single Cu adatom on Cu(100) under 3% biaxial compressive strain by r2SCAN+rVV10 (remark: not checked against measurements) → hopping barrier along the easiest diffusion direction 0.540 eV